{"formula": "RbHg2InTe4 (rubidium mercury indium telluride)", "sg": "I222", "case": "(0 1 0) surface plane, film thickness 13.2 Å", "xc": "DFT (LDA)", "remark": "doubtful: it includes the strain energy of another functional's geometry", "surface energy per unit area [J/m²]": 0.17}
{"formula": "La-Au-In-Ga compound La2Au4InGa3", "sg": "P-4m2", "xc": "mBEEF", "DOS within ~0.4 eV of E_F [states/eV per atom]": 0.493}
{"formula": "Y2Pt5Si2 (yttrium platinum silicide)", "sg": "P4/mmm", "case": "neutral vacant silicon site, 36 atoms per supercell", "xc": "DFT (PBEsol)", "DOS within ~0.4 eV of E_F [states/eV per atom]": 0.383}
{"formula": "HfPdSi (hafnium palladium silicide)", "sg": "Pnma", "case": "substitutional tantalum impurity at the hafnium site, 1 out of 16", "xc": "r2SCAN+D3(BJ)", "substitution energy E_sub [eV]": 1.15}
{"formula": "Cr3Si-type Nb3Si", "xc": "SG4", "DOS within ~0.4 eV of E_F [states/eV per atom]": 1.090}
{"formula": "SnGe3Te4", "sg": "Pm", "case": "neutral Sn-on-Te antisite (site 4 of 4), 32-atom cell", "xc": "rSCAN", "calculated largest spacing between adjacent energy levels near the Fermi level [eV]": 0.241, "calculated energy gap between occupied and unoccupied states [eV]": 0.000}
{"formula": "Mg-Pt-Ag-Pd compound Mg4Pt2Ag5Pd", "sg": "Cm", "xc": "MACE-MPA-0 (machine-learned potential)", "incompressibility [GPa]": 85}
{"formula": "InSnSb", "sg": "R3m", "xc": "DFT (r2SCAN)", "DOS within ~0.4 eV of E_F [states/eV per atom]": 0.391}
{"formula": "PdCu2Se4 (palladium copper selenide)", "sg": "Imma", "case": "neutral vacant selenium site (next to 3 Cu and 1 Pd), 28 atoms per supercell", "xc": "DFT (r2SCAN)", "DOS within ~0.4 eV of E_F [states/eV per atom]": 0.588}
{"formula": "Co4InSe8 (cobalt indium selenide)", "sg": "F-43m", "case": "substitutional tin impurity at the indium site, 1 out of 4", "xc": "DFT (r2SCAN)", "DOS within ~0.4 eV of E_F [states/eV per atom]": 0.522}
{"formula": "HfZrCS", "sg": "P-3m1", "xc": "r2SCAN-L", "DOS within ~0.4 eV of E_F [states/eV per atom]": 0.227}
{"formula": "zirconium orthogermanate", "sg": "I4_1/a", "case": "substitutional calcium impurity at the zirconium site, 1 out of 4", "xc": "DFT (r2SCAN)", "unit-cell parameter a [Å]": 4.915, "c lattice constant [Å]": 10.77, "average distance from the dopant site to its 8 nearest neighbors [Å]": 2.368, "relative change in volume per atom [%]": 3.372}
{"formula": "Ca-Ag-Zn compound Ca2Ag5Zn5", "sg": "Pmmm", "case": "substitutional yttrium impurity at the calcium site (next to 10 Ag and 8 Zn), 1 out of 4", "xc": "DFT (r2SCAN)", "substitution energy E_sub [eV]": -0.08}
{"formula": "Au-Sn-Bi compound Au2SnBi", "sg": "Pmmn", "case": "(1 0 0) surface plane, film thickness 4.4 Å", "xc": "DFT (PBEsol)", "calculated bandgap energy [eV]": 0.00}
{"formula": "LiNbO3-type zinc metatitanate", "case": "substitutional copper impurity at the zinc site, 1 out of 8", "xc": "r2SCAN+rVV10", "substitution energy E_sub [eV]": 2.18}
{"formula": "Bi3SbS2Se2Te2", "sg": "Pm", "xc": "TASK", "calculated bandgap energy [eV]": 1.05}
{"formula": "Pb3TiO5 (lead titanium oxide)", "sg": "P2_1", "xc": "DFT (LDA)", "calculated largest spacing between adjacent energy levels near the Fermi level [eV]": 2.583, "calculated energy gap between occupied and unoccupied states [eV]": 2.583}
{"formula": "VTe4 (vanadium telluride)", "sg": "P4/nbm", "xc": "rVV10", "DOS within ~0.2 eV of E_F [states/eV per atom]": 0.214, "spin polarization near the Fermi level [%]": -0.48, "largest single-site spin moment (m_max) [Bohr magnetons]": 1.405}
{"formula": "Hf2ZrMo3N6 (hafnium zirconium molybdenum nitride)", "sg": "P-62m", "xc": "DFT (PBEsol)", "DOS within ~0.4 eV of E_F [states/eV per atom]": 0.299}
{"formula": "TaMo3S7Te", "sg": "P3m1", "case": "neutral Ta interstitial, 36-atom cell, from the pure elements", "xc": "r2SCAN+rVV10", "formation energy E_f [eV]": 1.64}
{"formula": "GaAl2PAs2", "sg": "Immm", "case": "(100) surface, 7.2 Å film", "xc": "r2SCAN+D4", "remark": "doubtful", "E_vac − E_F [eV]": 5.05}
{"formula": "Al4Si2SeS", "sg": "I-4", "xc": "DFT (r2SCAN)", "formation energy from the elements [eV per atom]": -0.40}
{"formula": "TaNb6Ru7", "sg": "P-1", "case": "Hf substituting for Nb (8-fold site), 1 in 12", "xc": "PET-OMAD-S (machine-learned potential)", "substitution energy E_sub [eV]": -0.93}
{"formula": "NaInGe (sodium indium germanide)", "sg": "F-43m", "xc": "DFT (LDA)", "DOS within ~0.4 eV of E_F [states/eV per atom]": 0.114}